DFT results

At the r2SCAN level, Ti2 W3 in R-3m, rhombohedral shows an incompressibility of 223 GPa.

According to r2SCAN, La3RhPt in P21/m has a Pt 5d orbital occupancy per atom of 8.9 and a barycentre of the filled part of the Pt 5d band referenced to the Fermi energy of -3.45 eV.